[r2SCAN+rVV10] 4H-SiC(000-1), with one H on each top C atom, after adsorbing 12.2 O per nm², removal of one surface atom as CO2(g), 0.98 nm² cell (remark: not checked against measurements; a rebuilt layer, which a real surface needn't reach; an upper bound; on the hexagonally stacked one of this polytype's two terraces): removal energy at the easiest site found, with any ligands taken from the surface = 9.37 eV
[HSE06//r2SCAN+rVV10] Ge(110):H (one H atop each top-layer Ge atom) at an added H coverage of 1.5 per nm², removal of one surface atom as GeH2(g), 1.36 nm² surface cell (remark: not checked against measurements; a rebuilt layer, which a real surface needn't reach; an upper bound): removal energy at the easiest site found, with any ligands taken from the surface = 3.89 eV
[HSE06//r2SCAN+rVV10] H/Si0.5Ge0.5(100)-p(2×2) (buckled dimers) at 6.5 H nm⁻², from the clean surface, removal of one surface atom as SiH4(g), 1.23 nm² surface cell (remark: not checked against measurements; an upper bound; one random arrangement of the alloy): removal energy at the easiest site found, with any ligands taken from the surface = 4.03 eV
[RPBE//r2SCAN+rVV10] initially bare NiAl(110), after adsorbing 17.3 F per nm², removal of one surface atom as AlF3(g), 0.92 nm² cell (remark: not checked against measurements; a rebuilt layer, which a real surface needn't reach; an upper bound): removal energy at the easiest site found, with any ligands taken from the surface = 1.48 eV
[RPBE//r2SCAN+rVV10] initially bare NbN(100) with 10.3 N per nm² removed and 3 F put in place of each, removal of one surface atom as NbF5(g), 0.78 nm² surface cell (remark: not checked against measurements; a rebuilt layer, which a real surface needn't reach; an upper bound; the slab may be too thin): removal energy at the easiest site found, with any ligands taken from the surface = 1.68 eV
[RPBE//r2SCAN+rVV10] (001) surface of monoclinic WO3, bare at first, then loaded with 1.8 HCl per nm², removal of one surface atom as WO2Cl2(g), 1.08 nm² surface cell (remark: not checked against measurements; an upper bound): removal energy at the easiest site found, with any ligands taken from the surface = 1.21 eV
[rev-vdW-DF2//r2SCAN+rVV10] aminated monoclinic HfO2(001) (3.8 bridging NH2/nm², 3.8 bridging OH/nm²) after adsorption of 3.8 HF/nm², removal of one surface atom as H2O(g), 1.05 nm² surface cell (remark: not checked against measurements; a rebuilt layer, which a real surface needn't reach; an upper bound; the starting surface has a lower form): removal energy at the easiest site found, with any ligands taken from the surface = 1.87 eV
[r2SCAN+rVV10] initially unpassivated rhodium (111) surface with oxygen adsorbed to an areal density of 24.1 atoms/nm², removal of one surface atom as RhO2(g), 0.75 nm² surface cell (remark: not checked against measurements; a rebuilt layer, which a real surface needn't reach; an upper bound; r2SCAN+rVV10's magnetism here may be an artefact): removal energy at the easiest site found, with any ligands taken from the surface = 6.69 eV
[r2SCAN+rVV10] mixed Br/F-terminated Si(100)-(2×1), made from the one-Br-per-dimer-atom surface by replacing 6.8 Br per nm² with F, removal of one surface atom as SiF(g), 1.18 nm² surface cell (remark: not checked against measurements; an upper bound): removal energy at the easiest site found, with any ligands taken from the surface = 6.08 eV
[HSE06//r2SCAN+rVV10] diamond(100)-(2×1), with one H on each dimer atom, after adsorbing 4.0 HF per nm², removal of one surface atom as CH2(g), 1.01 nm² cell (remark: not checked against measurements; a rebuilt layer, which a real surface needn't reach; an upper bound): removal energy at the easiest site found, with any ligands taken from the surface = 6.23 eV
[r2SCAN+rVV10] InP (110) surface, bare before adsorption, with 2.0 × 10¹⁴ O atoms/cm² adsorbed, removal of one surface atom as In(g), 1.47 nm² surface cell (remark: not checked against measurements; a rebuilt layer, which a real surface needn't reach; an upper bound): removal energy at the easiest site found, with any ligands taken from the surface = 5.36 eV
[r2SCAN+rVV10] rearranged form of bare monoclinic ZrO2(001), after adsorbing 11.2 HCl per nm², removal of one surface atom as ZrCl4(g), 1.07 nm² cell (remark: not checked against measurements; a rebuilt layer, which a real surface needn't reach; an upper bound): removal energy at the easiest site found, with any ligands taken from the surface = 1.40 eV
[RPBE//r2SCAN+rVV10] initially unpassivated niobium (110) surface with hydrogen adsorbed to an areal density of 6.5 atoms/nm², removal of one surface atom as Nb(g), 0.92 nm² surface cell (remark: not checked against measurements; an upper bound): removal energy at the easiest site found, with any ligands taken from the surface = 7.66 eV
[rev-vdW-DF2//r2SCAN+rVV10] initially bare GaN(10-10), after adsorbing 6.1 H per nm², removal of one surface atom as NH3(g), 0.99 nm² cell (remark: not checked against measurements; an upper bound): removal energy at the easiest site found, with any ligands taken from the surface = 3.18 eV
[r2SCAN+rVV10] rearranged bare-surface C54-TiSi2(001) with 15.3 F atoms per nm² adsorbed, removal of one surface atom as Ti(g), 1.57 nm² surface cell (remark: not checked against measurements; a rebuilt layer, which a real surface needn't reach; an upper bound): removal energy at the easiest site found, with any ligands taken from the surface = 7.77 eV
[RPBE//r2SCAN+rVV10] HF/α-Al2O3(1-102) adsorption system (8.2 molecules nm⁻², initially clean surface), removal of one surface atom as AlF3(g), 1.22 nm² surface cell (remark: not checked against measurements; an upper bound): removal energy at the easiest site found, with any ligands taken from the surface = 3.12 eV
[rev-vdW-DF2//r2SCAN+rVV10] initially unpassivated silver (111) surface with oxygen adsorbed to an areal density of 20.8 atoms/nm², removal of one surface atom as Ag(g), 0.86 nm² surface cell (remark: not checked against measurements; a rebuilt layer, which a real surface needn't reach; an upper bound; the slab may be too thin): removal energy at the easiest site found, with any ligands taken from the surface = 2.85 eV
[r2SCAN+rVV10] TiO2-terminated tetragonal SrTiO3 (001), bare before modification, with 5.0 O/nm² substituted by 2 F each, removal of one surface atom as TiF4(g), 1.21 nm² surface cell (remark: not checked against measurements; a rebuilt layer, which a real surface needn't reach; an upper bound; the slab may be too thin): removal energy at the easiest site found, with any ligands taken from the surface = 6.52 eV
[RPBE//r2SCAN+rVV10] initially unpassivated molybdenum (100) surface with hydrogen adsorbed to an areal density of 15.2 atoms/nm², removal of one surface atom as Mo(g), 0.79 nm² surface cell (remark: not checked against measurements; an upper bound; r2SCAN+rVV10's magnetism here may be an artefact): removal energy at the easiest site found, with any ligands taken from the surface = 6.16 eV
[r2SCAN+rVV10] initially bare GaAs(110), after adsorbing 2.2 HCl per nm², removal of one surface atom as GaCl3(g), 1.35 nm² cell (remark: not checked against measurements; an upper bound): removal energy at the easiest site found, with any ligands taken from the surface = 3.37 eV
[rev-vdW-DF2//r2SCAN+rVV10] initially bare amorphous InGaZnO4, after adsorbing 6.0 HCl per nm², removal of one surface atom as H2O(g), 1.16 nm² cell (remark: not checked against measurements; a rebuilt layer, which a real surface needn't reach; an upper bound; one patch of a glass that a learned potential made): removal energy at the easiest site found, with any ligands taken from the surface = 0.76 eV
[r2SCAN+rVV10] initially unpassivated aluminum (100) surface with nitrogen adsorbed to an areal density of 6.3 atoms/nm², removal of one surface atom as Al(g), 1.27 nm² surface cell (remark: not checked against measurements; a rebuilt layer, which a real surface needn't reach; an upper bound): removal energy at the easiest site found, with any ligands taken from the surface = 3.97 eV
[RPBE//r2SCAN+rVV10] amorphous Si2N2O with NH2 (1.7 nm⁻²), OH (3.4 nm⁻²) and NH (3.4 nm⁻²), after adsorption of HF at 3.4 nm⁻², removal of one surface atom as H2O(g), 1.18 nm² surface cell (remark: not checked against measurements; a rebuilt layer, which a real surface needn't reach; an upper bound; one patch of a glass that a learned potential made; the starting surface has a lower form): removal energy at the easiest site found, with any ligands taken from the surface = 0.93 eV
[r2SCAN+rVV10] AlN(10-10) carrying 8.6 × 10¹⁴ HF cm⁻² on a termination of one OH per top Al and one H per top N, removal of one surface atom as AlF3(g), 0.93 nm² surface cell (remark: not checked against measurements; a rebuilt layer, which a real surface needn't reach; an upper bound; the starting surface has a lower form): removal energy at the easiest site found, with any ligands taken from the surface = 4.26 eV
[RPBE//r2SCAN+rVV10] Si–Co–Si-terminated CoSi2(111) dosed from the pristine state to 8.2 adsorbed S per nm², removal of one surface atom as Co(g), 1.10 nm² surface cell (remark: not checked against measurements; a rebuilt layer, which a real surface needn't reach; an upper bound): removal energy at the easiest site found, with any ligands taken from the surface = 5.54 eV
[r2SCAN+rVV10] Br-substituted rutile GeO2(110) (initially bare, 1.9 O/nm² replaced, 2 Br per O), removal of one surface atom as GeBr4(g), 1.07 nm² surface cell (remark: not checked against measurements; an upper bound; sensitive to the slab's thickness): removal energy at the easiest site found, with any ligands taken from the surface = 3.09 eV
[rev-vdW-DF2//r2SCAN+rVV10] initially unpassivated palladium (111) surface with chlorine adsorbed to an areal density of 7.6 atoms/nm², removal of one surface atom as PdCl2(g), 0.79 nm² surface cell (remark: not checked against measurements; an upper bound; its electronic state is in doubt; r2SCAN+rVV10's magnetism here may be an artefact): removal energy at the easiest site found, with any ligands taken from the surface = 3.36 eV
[r2SCAN+rVV10] ZrN (100) surface, bare before adsorption, with 9.5 × 10¹⁴ F atoms/cm² adsorbed, removal of one surface atom as NF3(g), 0.84 nm² surface cell (remark: not checked against measurements; a rebuilt layer, which a real surface needn't reach; an upper bound; its electronic state is in doubt): removal energy at the easiest site found, with any ligands taken from the surface = 16.54 eV
[HSE06//r2SCAN+rVV10] fluorinated h-La2O3(0001) with F, rearranged, in which 5.0 O/nm² have each become 2 F, removal of one surface atom as LaF3(g), 1.20 nm² surface cell (remark: not checked against measurements; an upper bound): removal energy at the easiest site found, with any ligands taken from the surface = 4.24 eV
[RPBE//r2SCAN+rVV10] initially unpassivated gold (111) surface with fluorine adsorbed to an areal density of 4.6 atoms/nm², removal of one surface atom as AuF3(g), 0.87 nm² surface cell (remark: not checked against measurements; an upper bound): removal energy at the easiest site found, with any ligands taken from the surface = 1.75 eV
[RPBE//r2SCAN+rVV10] initially clean MgO(100) with 8.5 adsorbed HCl molecules per nm², removal of one surface atom as MgCl2(g), 1.41 nm² surface cell (remark: not checked against measurements; a rebuilt layer, which a real surface needn't reach; an upper bound): removal energy at the easiest site found, with any ligands taken from the surface = 2.68 eV
[r2SCAN+rVV10] initially bare Ir(100), after adsorbing 27.2 F per nm², removal of one surface atom as IrF4(g), 1.18 nm² cell (remark: not checked against measurements; a rebuilt layer, which a real surface needn't reach; an upper bound): removal energy at the easiest site found, with any ligands taken from the surface = 1.72 eV